We ran r2SCAN+rVV10 on Cu$_3$NbS$_4$(110) deposited on rhombohedral BaTiO$_3$(11$\bar{2}$0) and found that its work of separation is 0.934 J/m², its shortest distance across is 1.92 Å and its interface dipole is 2.19 eV.